Simulation summary

We ran r2SCAN+rVV10 on a t-ZrO2 (100) slab in vacuum (P42/nmc, 8 cation layers) (hkl in the 3.6 × 3.6 × 5.2 Å cell setting, 1×2 surface supercell, pristine surfaces) (remark: this method missed its lab check; it may have no barrier to the lower form; only metastable) and found that its percentage change from bulk in the separation of cation layers 1 and 2 (labelled from the surface whose vacuum level is higher) is -16.9 %, its percentage change from bulk in the separation of cation layers 2 and 3 (labelled from the surface whose vacuum level is higher) is 10.9 %, its percentage change from bulk in the separation of cation layers 3 and 4 (labelled from the surface whose vacuum level is higher) is -5.6 %, its percentage change from bulk in the separation of cation layers 4 and 5 (labelled from the surface whose vacuum level is higher) is 6.9 %, its percentage change from bulk in the separation of cation layers 5 and 6 (labelled from the surface whose vacuum level is higher) is -8.5 % and its percentage change from bulk in the separation of cation layers 6 and 7 (labelled from the surface whose vacuum level is higher) is 18.4 %.

When a free-standing (010) slab of monoclinic (P21/c) Hf0.5Zr0.5O2 with 12 cation layers (plane-by-plane Hf/Zr ordering, uncovered surfaces) is calculated with r2SCAN+rVV10 (remark: this method missed its lab check), the percentage change from bulk in the separation of cation layers 1 and 2 (labelled from the surface whose vacuum level is higher) is -8.0 %, the percentage change from bulk in the separation of cation layers 2 and 3 (labelled from the surface whose vacuum level is higher) is 1.7 %, the percentage change from bulk in the separation of cation layers 3 and 4 (labelled from the surface whose vacuum level is higher) is -0.4 %, the percentage change from bulk in the separation of cation layers 4 and 5 (labelled from the surface whose vacuum level is higher) is 0.2 %, the percentage change from bulk in the separation of cation layers 5 and 6 (labelled from the surface whose vacuum level is higher) is 0.0 % and the percentage change from bulk in the separation of cation layers 6 and 7 (labelled from the surface whose vacuum level is higher) is 0.1 %.

When an isolated slab with 4 metal-atom layers built from bulk Fm-3m HfO2 in the (100) orientation (pristine surface) is calculated with r2SCAN+rVV10 (remark: this method missed its lab check; the film left that phase as it relaxed, and what it became depends on the search), the relative change in interlayer spacing from the bulk value for cation layers 1 and 2 (layer 1 at the surface, mean of the two faces) is 6.2 % and the relative change in interlayer spacing from the bulk value for cation layers 2 and 3 (layer 1 at the surface, mean of the two faces) is 6.4 %.

We ran r2SCAN+rVV10 on a freestanding Al2O3 thin film with (010) surfaces and 12 cation layers derived from the bulk θ structure (C2/m) (indices based on a 11.8 × 2.9 × 5.6 Å unit cell, bare surfaces) (remark: this method missed its lab check) and found that its percentage change from bulk in the separation of cation layers 1 and 2 (labelled from the surface whose vacuum level is higher) is 15.0 %, its percentage change from bulk in the separation of cation layers 2 and 3 (labelled from the surface whose vacuum level is higher) is -5.4 %, its percentage change from bulk in the separation of cation layers 3 and 4 (labelled from the surface whose vacuum level is higher) is 3.5 %, its percentage change from bulk in the separation of cation layers 4 and 5 (labelled from the surface whose vacuum level is higher) is -1.3 %, its percentage change from bulk in the separation of cation layers 5 and 6 (labelled from the surface whose vacuum level is higher) is 0.8 % and its percentage change from bulk in the separation of cation layers 6 and 7 (labelled from the surface whose vacuum level is higher) is -0.4 %.

When an isolated TiO2(101) slab of 4 cation layers cleaved from bulk anatase (I41/amd) (oxygen added in peroxide form, 2 O per side in a 39 Å² (2×1) cell) is calculated with r2SCAN+rVV10 (remark: not checked against measurements), the relative change in interlayer spacing from the bulk value for cation layers 1 and 2 (layer 1 at the surface, mean of the two faces) is -0.2 % and the relative change in interlayer spacing from the bulk value for cation layers 2 and 3 (layer 1 at the surface, mean of the two faces) is -0.4 %.